{"formula": "Zr₄WC₅", "sg": "No. 166", "case": "(0001)-plane biaxial strain: +2%, cell clamped out of plane", "xc": "DFT-r2SCAN", "mean nearest-neighbour (NN) spacing [Å]": 2.332, "shortest center-to-vertex distance in the C coordination polyhedron [Å]": 2.258, "distance from C to its farthest first-shell neighbor [Å]": 2.383}
{"formula": "HfSnSe₂Te₂", "case": "freestanding sheet", "xc": "DFT-PBE", "mean nearest-neighbour (NN) spacing [Å]": 2.770, "thickness between the outermost atoms [Å]": 3.709, "lattice parameter along the a axis [Å]": 3.857, "b-axis length [Å]": 6.968, "average Sn-site bond length (6 nearest neighbors) [Å]": 2.850}
{"formula": "Cd₃ZnS₃Se", "sg": "No. 160", "case": "(10-10)-plane biaxial strain: +2.4%, cell clamped out of plane", "xc": "DFT-PBEsol", "mean nearest-neighbour (NN) spacing [Å]": 2.462, "shortest center-to-vertex distance in the Se coordination polyhedron [Å]": 2.498, "distance from Se to its farthest first-shell neighbor [Å]": 2.644}
{"formula": "InGa₂P₃", "sg": "No. 146", "case": "lattice parameters set to InGa₂As₃ values", "xc": "DFT-PBEsol", "mean nearest-neighbour (NN) spacing [Å]": 2.475, "average P-site bond length (4 nearest neighbors) [Å]": 2.516}
{"formula": "In₂TeSe", "sg": "No. 8", "case": "+2.25% shear deformation between [001] and [010]", "xc": "r²SCAN+D3(BJ)", "mean nearest-neighbour (NN) spacing [Å]": 2.698, "shortest center-to-vertex distance in the In coordination polyhedron [Å]": 2.651, "distance from In to its farthest first-shell neighbor [Å]": 2.840}
{"formula": "wurtzite AlSb", "case": "+4.5% shear deformation between [1-100] and [0001]", "xc": "DFT-PBEsol", "mean nearest-neighbour (NN) spacing [Å]": 2.660, "shortest center-to-vertex distance in the Sb coordination polyhedron [Å]": 2.658, "distance from Sb to its farthest first-shell neighbor [Å]": 2.681}
{"formula": "Ag₃Al₅", "sg": "No. 38", "case": "+2.25% strain along [001], no Poisson relaxation", "xc": "DFT-PBEsol", "mean nearest-neighbour (NN) spacing [Å]": 2.800, "shortest center-to-vertex distance in the Al coordination polyhedron [Å]": 2.782, "distance from Al to its farthest first-shell neighbor [Å]": 2.914}
{"formula": "NbSnSe₂Te₂", "case": "freestanding sheet, biaxial in-plane strain ε = +4.8%", "xc": "DFT-PBE", "mean nearest-neighbour (NN) spacing [Å]": 2.716, "thickness between the outermost atoms [Å]": 3.131, "shortest center-to-vertex distance in the Se coordination polyhedron [Å]": 2.480, "distance from Se to its farthest first-shell neighbor [Å]": 2.556}
{"formula": "Cd₄ZnS₃Se₂", "sg": "No. 160", "case": "(0001)-plane biaxial strain: +2.4%, cell clamped out of plane", "xc": "DFT-r2SCAN", "mean nearest-neighbour (NN) spacing [Å]": 2.561, "shortest center-to-vertex distance in the Se coordination polyhedron [Å]": 2.467, "distance from Se to its farthest first-shell neighbor [Å]": 2.673}
{"formula": "Cs₂PdF₄", "sg": "No. 139", "case": "lattice parameters set to Cs₂CuF₄ values", "xc": "DFT-PBEsol", "mean nearest-neighbour (NN) spacing [Å]": 2.344, "average Pd-site bond length (6 nearest neighbors) [Å]": 2.126}
{"formula": "Pb₂TiSnO₆", "sg": "No. 107", "case": "+2% strain along [100], no Poisson relaxation", "xc": "DFT-PBEsol", "mean nearest-neighbour (NN) spacing [Å]": 2.084, "shortest center-to-vertex distance in the Ti coordination polyhedron [Å]": 1.873, "distance from Ti to its farthest first-shell neighbor [Å]": 2.044}
{"formula": "NaCuO", "sg": "No. 139", "case": "+3% strain along [100], no Poisson relaxation", "xc": "DFT-PBE", "mean nearest-neighbour (NN) spacing [Å]": 2.038, "shortest center-to-vertex distance in the O coordination polyhedron [Å]": 1.859, "distance from O to its farthest first-shell neighbor [Å]": 1.860}
{"formula": "GeSnSe4", "case": "sheet", "xc": "DFT-PBEsol", "mean nearest-neighbour (NN) spacing [Å]": 2.593, "thickness between the outermost atoms [Å]": 3.126, "lattice parameter along the a axis [Å]": 3.690, "b-axis length [Å]": 6.404, "average Ge-site bond length (6 nearest neighbors) [Å]": 2.581}
{"formula": "LiBiO₃", "sg": "No. 167", "case": "lattice parameters set to LiNbO₃ values", "xc": "DFT-PBEsol", "mean nearest-neighbour (NN) spacing [Å]": 1.834, "average Bi-site bond length (6 nearest neighbors) [Å]": 2.046}
{"formula": "TaMo₂WAs₆", "sg": "No. 8", "case": "+3% strain along [010], no Poisson relaxation", "xc": "DFT-PBEsol", "mean nearest-neighbour (NN) spacing [Å]": 2.542, "shortest center-to-vertex distance in the W coordination polyhedron [Å]": 2.531, "distance from W to its farthest first-shell neighbor [Å]": 2.582}
{"formula": "WSe2", "case": "sheet", "xc": "DFT-PBEsol", "mean nearest-neighbour (NN) spacing [Å]": 2.525, "thickness between the outermost atoms [Å]": 3.349, "lattice parameter along the a axis [Å]": 3.273, "average Se-site bond length (3 nearest neighbors) [Å]": 2.525}